Q: What does r²SCAN give for Ir2CoZn (Cm, #8)?
A: The DOS within ~0.4 eV of EF is 0.734 states/eV per atom, the near-EF spin polarization is -40.60 % and the max. atomic spin moment ms is 2.105 μB.

Q: What does WC give for Pd7AlGe2 (I4/mmm, #139)?
A: The DOS within ~0.4 eV of EF is 0.305 states/eV per atom.

Task: estimate the GGA-PBEsol result for a Li(Ag) center (site 1 of 3) in Sr2Ag4SnGe3 (C222, #21) (1 of 12 replaced).
Answer: DOS within ~0.4 eV of EF 0.414 states/eV per atom

Q: What does r²SCAN give for Nb14WPt (Cmmm, #65)?
A: The DOS within ~0.4 eV of EF is 0.994 states/eV per atom.

Task: estimate the r²SCAN+SOC result for Cr3Si-type Ta3Pt.
Answer: DOS within ~0.4 eV of EF 0.912 states/eV per atom

Task: estimate the BEEF-vdW result for CoCu6Al (Pmmm, #47).
Answer: DOS within ~0.4 eV of EF 0.496 states/eV per atom and max. atomic spin moment ms 1.385 μB

Task: estimate the r²SCAN+D3(BJ)-ATM result for a neutral Se interstitial in HfPt4Se10 (P-3m1) (45-atom cell).
Answer: DOS within ~0.4 eV of EF 0.172 states/eV per atom

Task: estimate the MS-B86bl result for Ti substituting for Ca in Ca2ScRh7P3 (I-4m2) (1 in 4).
Answer: DOS within ~0.4 eV of EF 0.594 states/eV per atom